Compound	Symmetry	Case	Theory	Remark	Result
In-Ga-Zn oxide (amorphous, 2:2:1 metal atomic ratio)	-	O atom (bonded to 2 In, 1 Ga and 1 Zn; 3.09 Å from the defect) at interstitial H (charge +1; as a hydroxyl; nearest metals In at 2.3 Å, In at 2.6 Å, In at 2.7 Å, In at 2.7 Å and Ga at 3.0 Å)	HSE06 on r2SCAN geometries	such values missed their lab check; a learned potential made the glass; includes a lasting rearrangement of the glass	quadrupole coupling C_Q of ¹⁷O 1.53 MHz
the reactant complex of the gas-phase abstraction Rh(C2H4)2(acac) + OH → Rh(CH3C(O)CHC(CH2)O)(C2H4)2 + H2O	-	doublet; acac: acetylacetonate	PBE0-D3(BJ)//ωB97X-D3(BJ)	not checked against measurements	enthalpy at 298 K relative to the separated reactants -104.8 kJ/mol
Ca-doped monoclinic HfO$_{2}$ (P21/c) with Ca on 3.12% of cation sites and charge-compensating vacancies on 1.56% of O sites	-	on a (001) polar-phase template at -1% epitaxial strain, in its own energetically favored orientation, one Hf$_{31}$CaO$_{63}$ quasirandom configuration	DFT-LDA	not checked against measurements	energy relative to the polar Pca21 film -32.8 meV per formula unit
wurtzite GaN	P63mc	Mo on Ga's site, in its lowest form at each charge	DD-r2SCAN	not checked against measurements	transition level above valence band (+2/+1) 1.35 eV; pressure coefficient of the transition level's height above the valence band (+2/+1) -4 meV/GPa; pressure coefficient of the transition level's depth below the conduction band (+2/+1) 41 meV/GPa
layered hexagonal Al$_{0.67}$Sc$_{0.33}$N, held flat, with Ge substituted on 6.25% of cation sites and 2.08% of cation sites left vacant for charge compensation	-	relaxed lattice parameters and positions (zero stress), one Al$_{28}$Sc$_{16}$Ge$_{3}$N$_{48}$ SQS, no configurational averaging	r²SCAN	not checked against measurements	energy relative to the wurtzite phase 110.5 meV per formula unit
the aqueous cleavage of the Ge-O bond of Ge(OH)2F-OSiH3 (a cluster model of SiGe's oxide) by HCl	-	3 further explicit waters, etchant at 1 mol/L, its parts already together, associative path	PBE0-D3(BJ)/SMD//B3LYP-D4	this method missed its lab check; in ωB97M-V/SMD it lies below a neighboring minimum, so is no barrier from that side	Gibbs energy of the second transition state relative to the separated reactants (H transfer, 25 °C) 17.7 kJ/mol
reaction MoOClI(g) + e⁻ → MoOCl⁺(g) + I⁻(g) + e⁻	-	-	CCSD(T)//ωB97X-D3(BJ)	not checked against measurements; some of this molecule's thresholds have a large triples correction	thermochemical threshold energy at 0 K 8.43 eV
Si(100)-(2×1), with one F on each dimer atom	-	etch step (*Si)2(*SiF)SiF + HF(g) → (*Si)(*SiF)SiF2 + *SiH (HF breaking the Si-Si back bond; doped with As; As in place of a subsurface Si, two bonds from the site), 1.18 nm² cell	r2SCAN+rVV10	a state is metallic, and so sensitive to the k-mesh; for very heavy doping, and the dopant's effect is uncertain by about 0.1 eV	zero-point correction to the reaction energy (from the separated reactants to the product) 0.02 eV
Ge–Ba pair (neutral atoms, isolated)	-	head-on approach along the lowest potential curve found, at the stated c.m. energy	scalar-relativistic Hartree-Fock	not checked against measurements	distance of closest approach (at 1 eV) 2.385 Å; distance of closest approach (at 3 eV) 2.176 Å; distance of closest approach (at 10 eV) 1.824 Å; distance of closest approach (at 30 eV) 1.521 Å; distance of closest approach (at 100 eV) 1.191 Å; distance of closest approach (at 300 eV) 0.917 Å
beta-Si$_{3}$N$_{4}$	P6$_{3}$/m	lithium in an interstitial position, atoms exchanged with reservoirs of the pure elements	rev-vdW-DF2 with HSE06 band edges	a lower state may be missing; not checked against measurements	formation energy with Fermi level in mid gap -0.11 eV; most stable charge with Fermi level in mid gap 1 e
N DB with three Ga back bonds near the Al$_{2}$O$_{3}$/(0001) GaN interface	-	1.1 Å into the GaN from interface 2, the N face, (000-1), of GaN against Al2O3, total charge 0, reaction: among the atoms of N• + H2, a step that breaks N-H and forms N-H	RPBE	one path at one site in one model; a more direct path may be much lower; not checked against measurements	energy of the transition state relative to the neutral dangling bond alone and H2 in the gas 1.28 eV
bare Ru(0001) slab	-	tetrakis(dimethylamido)hafnium adsorbed on a full inhibitor layer of acetylacetone (enol) (bound by Hacac → C5H7O2* + ½ H2; 2.5 per nm²), less one molecule per cell,, 1.57 nm² supercell, gas pressure 10 Pa	transition-state theory on r2SCAN+rVV10	not checked against measurements; with estimated vibrations	log10 of the equilibrium fractional coverage by the intact molecule, ignoring reactions (250 °C) -6.0
vacant Ta site in amorphous TaB$_{2}$	-	avg. over sites	r²SCAN	not checked against measurements; a learned potential made the glass; sites were chosen for an easy hop of the host's atom	barrier for a neighbouring Ta atom to hop in 1.90 eV
(010) 180° domain wall in orthorhombic Pca21 HfO$_{2}$	-	tetragonal pattern, in-register polar layers, +1% biaxial strain perpendicular to the polar axis	HSE06 on r2SCAN+rVV10 geometries	not checked against measurements	wall energy 315.1 mJ/m²; barrier for the whole wall to move one step (with oxygen staying in its cation tetrahedron) 93.2 mJ/m²
the gas-phase dissociative electron attachment e⁻ + MoO2Cl(OMe) → MoO2Cl + OCH3⁻	-	-	PBE0-D3(BJ)//ωB97X-D3(BJ)	not checked against measurements	thermochemical threshold energy at 0 K 2.68 eV
lead zirconium titanium oxide (Pb$_{2}$ZrTiO$_{6}$)	R3m	arsenic-for-titanium substitution	r²SCAN	-	distance from the As atom to its nearest neighbour, O (charge +1) 1.83 Å; displacement of the As atom from the lattice site (charge +1) 0.10 Å; distance from the As atom to its nearest neighbour, O (charge -1) 1.84 Å; displacement of the As atom from the lattice site (charge -1) 0.29 Å